CaLaSn₄ (space group F4̄3m, #216); MACE-MPA-0 (machine-learned potential); bulk modulus B: 45 GPa